Calculated properties

Formula	Symmetry	Case	Theory	Remark	Result
L21 LuCu2In	-	single-crystalline, (111) top surface, in-plane current with I ⟂ [10-1], specularity parameter p = 0 at all surfaces	r²SCAN + a Boltzmann size-effect model	not checked against measurements; its bulk resistivity comes from a calculation that missed its lab check	electrical resistivity at T = 295 K for a square cross-section interconnect line with 5 nm width 41.7 μΩ-cm; electrical resistivity at T = 295 K for a square cross-section interconnect line with 10 nm width 27.8 μΩ-cm; electrical resistivity at T = 295 K for a square cross-section interconnect line with 20 nm width 20.6 μΩ-cm
B27 titanium monosilicide	-	monocrystalline, zero surface specularity, mean over crystallographic orientations	r²SCAN + a Boltzmann size-effect model	not checked against measurements; its bulk resistivity comes from a calculation that missed its lab check	electrical resistivity at T = 295 K for a square cross-section interconnect line with 5 nm width 81.0 μΩ-cm; electrical resistivity at T = 295 K for a square cross-section interconnect line with 10 nm width 50.7 μΩ-cm; electrical resistivity at T = 295 K for a square cross-section interconnect line with 20 nm width 35.2 μΩ-cm; electrical resistivity at T = 295 K for a square cross-section interconnect line with 50 nm width 25.9 μΩ-cm
L12 NbZn3	Pm-3m	averaged over orientations, single crystal with fully diffuse surfaces	PBEsol + a Boltzmann size-effect model	not checked against measurements; its bulk resistivity comes from a calculation that missed its lab check	electrical resistivity at T = 295 K for a square cross-section interconnect line with 5 nm width 39.3 μΩ-cm; electrical resistivity at T = 295 K for a square cross-section interconnect line with 10 nm width 24.8 μΩ-cm; electrical resistivity at T = 295 K for a square cross-section interconnect line with 20 nm width 17.5 μΩ-cm; electrical resistivity at T = 295 K for a square cross-section interconnect line with 50 nm width 13.2 μΩ-cm
breithauptite (nickel antimonide)	P63/mmc	J ∥ [-12-10] on (10-10), single crystal, Fuchs-Sondheimer-type diffuse surfaces with p = 0	r²SCAN + a Boltzmann size-effect model	not checked against measurements; its bulk resistivity comes from a calculation that missed its lab check	electrical resistivity at T = 295 K for a square cross-section interconnect line with 5 nm width 30.9 μΩ-cm; electrical resistivity at T = 295 K for a square cross-section interconnect line with 10 nm width 19.1 μΩ-cm; electrical resistivity at T = 295 K for a square cross-section interconnect line with 20 nm width 13.2 μΩ-cm
Mg2Ni3P	R-3m	(10-10) top surface, current in that plane and perpendicular to [-12-10], single crystal with fully diffuse surfaces	r²SCAN + a Boltzmann size-effect model	not checked against measurements; its bulk resistivity comes from a calculation that missed its lab check	electrical resistivity at T = 295 K for a square cross-section interconnect line with 5 nm width 18.1 μΩ-cm; electrical resistivity at T = 295 K for a square cross-section interconnect line with 10 nm width 13.6 μΩ-cm; electrical resistivity at T = 295 K for a square cross-section interconnect line with 20 nm width 11.4 μΩ-cm
tetragonal tin monophosphide	-	single-crystalline, (100) top surface, in-plane current with I ⟂ [010], specularity parameter p = 0 at all surfaces	r²SCAN + a Boltzmann size-effect model	not checked against measurements; its bulk resistivity comes from a calculation that missed its lab check	electrical resistivity at T = 295 K for a square cross-section interconnect line with 5 nm width 297 μΩ-cm; electrical resistivity at T = 295 K for a square cross-section interconnect line with 10 nm width 170 μΩ-cm; electrical resistivity at T = 295 K for a square cross-section interconnect line with 20 nm width 107 μΩ-cm
LuPdIn	P-62m	averaged over orientations, single crystal with fully diffuse surfaces	r²SCAN+SOC + a Boltzmann size-effect model	not checked against measurements; its bulk resistivity comes from a calculation that missed its lab check	electrical resistivity at T = 295 K for a square cross-section interconnect line with 5 nm width 90.4 μΩ-cm; electrical resistivity at T = 295 K for a square cross-section interconnect line with 10 nm width 68.4 μΩ-cm; electrical resistivity at T = 295 K for a square cross-section interconnect line with 20 nm width 57.3 μΩ-cm; electrical resistivity at T = 295 K for a square cross-section interconnect line with 50 nm width 51.0 μΩ-cm
tetragonal Mg-Rh compound Mg2Rh	I4/mmm	single-crystalline, (001) top surface, in-plane current with I ⟂ [100], specularity parameter p = 0 at all surfaces	r²SCAN + a Boltzmann size-effect model	not checked against measurements; its bulk resistivity comes from a calculation that missed its lab check	electrical resistivity at T = 295 K for a square cross-section interconnect line with 5 nm width 41.4 μΩ-cm; electrical resistivity at T = 295 K for a square cross-section interconnect line with 10 nm width 24.1 μΩ-cm; electrical resistivity at T = 295 K for a square cross-section interconnect line with 20 nm width 15.3 μΩ-cm
tetragonal Y-Au compound YAu2	I4/mmm	single-crystalline, (001) top surface, in-plane current with I ⟂ [100], specularity parameter p = 0 at all surfaces	r²SCAN + a Boltzmann size-effect model	not checked against measurements; its bulk resistivity comes from a calculation that missed its lab check	electrical resistivity at T = 295 K for a square cross-section interconnect line with 5 nm width 40.7 μΩ-cm; electrical resistivity at T = 295 K for a square cross-section interconnect line with 10 nm width 26.5 μΩ-cm; electrical resistivity at T = 295 K for a square cross-section interconnect line with 20 nm width 19.2 μΩ-cm
L12 NbRh3	-	monocrystalline, zero surface specularity, mean over crystallographic orientations	r²SCAN + a Boltzmann size-effect model	not checked against measurements; its bulk resistivity comes from a calculation that missed its lab check	electrical resistivity at T = 295 K for a square cross-section interconnect line with 5 nm width 27.5 μΩ-cm; electrical resistivity at T = 295 K for a square cross-section interconnect line with 10 nm width 18.1 μΩ-cm; electrical resistivity at T = 295 K for a square cross-section interconnect line with 20 nm width 13.2 μΩ-cm; electrical resistivity at T = 295 K for a square cross-section interconnect line with 50 nm width 10.3 μΩ-cm
hexagonal Pd-Bi compound PdBi	P63/mmc	J ∥ [-12-10] on (10-11), single crystal, Fuchs-Sondheimer-type diffuse surfaces with p = 0	r²SCAN + a Boltzmann size-effect model	not checked against measurements; its bulk resistivity comes from a calculation that missed its lab check	electrical resistivity at T = 295 K for a square cross-section interconnect line with 5 nm width 31.9 μΩ-cm; electrical resistivity at T = 295 K for a square cross-section interconnect line with 10 nm width 21.0 μΩ-cm; electrical resistivity at T = 295 K for a square cross-section interconnect line with 20 nm width 15.5 μΩ-cm
orthorhombic Ga (gallium)	Cmcm	single-crystalline, (110) top surface, in-plane current with I ⟂ [001], specularity parameter p = 0 at all surfaces	r²SCAN + a Boltzmann size-effect model	not checked against measurements; the lattice has imaginary phonons at 295 K in one or more functionals	electrical resistivity at T = 295 K for a square cross-section interconnect line with 5 nm width 30.3 μΩ-cm; electrical resistivity at T = 295 K for a square cross-section interconnect line with 10 nm width 19.9 μΩ-cm; electrical resistivity at T = 295 K for a square cross-section interconnect line with 20 nm width 14.8 μΩ-cm
CaCu5	P6/mmm	(11-20) top surface, current in that plane and perpendicular to [0001], single crystal with fully diffuse surfaces	r²SCAN + a Boltzmann size-effect model	not checked against measurements; its bulk resistivity comes from a calculation that missed its lab check	electrical resistivity at T = 295 K for a square cross-section interconnect line with 5 nm width 31.0 μΩ-cm; electrical resistivity at T = 295 K for a square cross-section interconnect line with 10 nm width 19.4 μΩ-cm; electrical resistivity at T = 295 K for a square cross-section interconnect line with 20 nm width 13.2 μΩ-cm
rock-salt lutetium monosulfide	-	monocrystalline, zero surface specularity, mean over crystallographic orientations	RPBE + a Boltzmann size-effect model	not checked against measurements; its bulk resistivity comes from a calculation that missed its lab check; the phonons aren't converged	electrical resistivity at T = 295 K for a square cross-section interconnect line with 5 nm width 53.1 μΩ-cm; electrical resistivity at T = 295 K for a square cross-section interconnect line with 10 nm width 43.3 μΩ-cm; electrical resistivity at T = 295 K for a square cross-section interconnect line with 20 nm width 38.7 μΩ-cm; electrical resistivity at T = 295 K for a square cross-section interconnect line with 50 nm width 36.2 μΩ-cm
cubic Li-Ir-Al compound LiIrAl2	Fm-3m	J ∥ [10-1] on (111), single crystal, Fuchs-Sondheimer-type diffuse surfaces with p = 0	r²SCAN + a Boltzmann size-effect model	not checked against measurements; its bulk resistivity comes from a calculation that missed its lab check	electrical resistivity at T = 295 K for a square cross-section interconnect line with 5 nm width 25.9 μΩ-cm; electrical resistivity at T = 295 K for a square cross-section interconnect line with 10 nm width 17.9 μΩ-cm; electrical resistivity at T = 295 K for a square cross-section interconnect line with 20 nm width 13.7 μΩ-cm
CsCl-type IrAl	-	monocrystalline, zero surface specularity, mean over crystallographic orientations	RPBE + a Boltzmann size-effect model	not checked against measurements; its bulk resistivity comes from a calculation that missed its lab check	electrical resistivity at T = 295 K for a square cross-section interconnect line with 5 nm width 51.6 μΩ-cm; electrical resistivity at T = 295 K for a square cross-section interconnect line with 10 nm width 29.4 μΩ-cm; electrical resistivity at T = 295 K for a square cross-section interconnect line with 20 nm width 17.6 μΩ-cm; electrical resistivity at T = 295 K for a square cross-section interconnect line with 50 nm width 9.81 μΩ-cm